Q: What does r2SCAN+rVV10 give for the reaction P=O + NH3 → P(NH2)-OH of one molecule with one P=O bond in borophosphosilicate glass (Si28B6P4O75, B:P:Si = 3:2:14) (at one 1.45 Å bond picked as typical, with the attacked P bonded to O at 1.45, O at 1.56, O at 1.56 and O at 1.58 Å, and the double bond's O to 1 P, in the product) (remark: the glass is a bond-switching model)?
A: The Bader charge of the attacked P is 3.74 e, the Bader charge of the double bond's O is -1.45 e, the Bader charge of the molecule's N is -1.47 e and the Bader charge of the transferred H is 0.70 e.

Task: estimate the r2SCAN+rVV10 result for the reaction P-O + HCl → P-Cl + H-O of one molecule with one P-O bond in phosphosilicate glass with one P to eight Si (modelled as Si32P4O74) (at one 1.56 Å bond picked as typical, with the attacked P bonded to 4 O, and the leaving O to 1 P and 1 Si at an angle of 144° to the bond, with the molecule beside it, before it reacts) (remark: the glass is a bond-switching model).
Answer: Bader charge of the attacked P 3.79 e, Bader charge of the leaving O -1.60 e, Bader charge of the molecule's Cl -0.39 e and Bader charge of the transferred H 0.39 e